Calculated properties

formula  space group  case  functional  ΔE vs. competing-phase mixture (PBEsol) [meV per atom]
Lu4CaNaKO8  P21/m  compare: mixture  PBEsol against the same mixture relaxed again  39
NbPS  Immm  compare: mixture  PBEsol against the same mixture relaxed again  38
Al8Pt4LiK  R-3m  compare: mixture  PBEsol against the same mixture relaxed again  53
alpha-ThSi2-type lanthanum disilicide  -  compare: mixture  PBEsol against the same mixture relaxed again  -26
FeTbSi  P4/nmm  compare: mixture  PBEsol against the same mixture  -90
Ca5Te3  I4/mmm  compare: mixture  PBEsol against the same mixture relaxed again  91
Ta6Au2C3  R-3m  compare: mixture  PBEsol against the same mixture relaxed again  4
ErRu3Si2  Imma  compare: mixture  PBEsol against the same mixture  87
PtCaSiO5  P-1  compare: mixture  PBEsol against the same mixture relaxed again  47
SnCa8Ba7O16  Pmn21  compare: mixture  PBEsol against the same mixture relaxed again  75
Cu18Mg4LaBa  P-6m2  compare: mixture  PBEsol against the same mixture relaxed again  12
In7Sc6BaTe14  R-3  compare: mixture  PBEsol against the same mixture relaxed again  38